We ran r2SCAN+D3(BJ)-ATM on a free-standing 2D crystal of ScBr3 and found that its electron affinity is 4.13 eV.